DFT results

crystal & symmetry & functional & result \\
\hline
Sm$_{3}$CuSiS$_{7}$ & P6$_{3}$, hexagonal & r²SCAN & electron eff. mass (ab plane) 0.98 m_0; c-axis electron effective mass 0.64 m_0 \\
Y12MgCo5 & Immm & r²SCAN & PDOS(E$_{F}$) of yttrium 4d orbitals per eV per atom of Y 0.74; PDOS(E$_{F}$) of cobalt 3d orbitals per eV per atom of Co 0.43 \\